Computed values

According to r²SCAN, a Ga atom (bonded to 4 O at 1.79 to 1.87 Å) in amorphous InGaZnO4 with a low mass density of 4.75 g cm⁻³ (quenched sample no. 4, free of defects) (remark: such values missed their lab check; a learned potential made the glass; the sign means little, as η is near 1) has a ⁷¹Ga quadrupole coupling C_Q (eQV_zz/h) of -16.8 MHz and a quadrupole asymmetry parameter η of 0.90.
At the r²SCAN level, a Ga atom (bonded to 4 O at 1.84 to 1.89 Å) in amorphous In-Ga-Zn oxide (In:Ga:Zn = 1:3:2) (defect-free, quenched sample 1) (remark: such values missed their lab check; a learned potential made the glass) shows a ⁷¹Ga quadrupole coupling C_Q (eQV_zz/h) of -11.0 MHz and a quadrupole asymmetry parameter η of 0.47.
At the r²SCAN level, a Ga atom (bonded to 6 O; to 5 O without the defect; 3.98 Å from the defect) at an O vacancy (charge +2; the missing O was bonded to 3 Ga; nearest metals Ga at 2.1 Å, Ga at 2.4 Å, Ga at 3.0 Å, Ga at 3.2 Å and Ga at 3.5 Å) in amorphous form of Ga2O3 (remark: such values missed their lab check; a learned potential made the glass; the structure isn't a minimum in HSE06; includes a lasting rearrangement of the glass) shows a ⁷¹Ga quadrupole coupling C_Q (eQV_zz/h) of 17.8 MHz and a quadrupole asymmetry parameter η of 0.27.